Ag4 F1 S2 (space group Cmcm); r2SCAN; sulfur electric field gradient (Vzz) -6.13 ×10²¹ V/m²; electric field gradient asymmetry η at the sulfur nucleus 0.19; modulus of the sulfur nuclear quadrupole coupling e²Qq/h 10.3 MHz; highest pure quadrupole resonance frequency of sulfur 5.17 MHz; fluorine electric field gradient (Vzz) 2.12 ×10²¹ V/m²; electric field gradient asymmetry η at the fluorine nucleus 0.97